Computed values

With rev-vdW-DF2, we obtain for the C_W defect 3.1 Å beneath the Si-terminated surface of tetragonal WSi$_2$(112) (C moves off-site on relaxation) (remark: a host atom moved far off its site; metastable, as a structure with a displaced host atom lies lower) a distance between C and the closest W atom of 2.34 Å.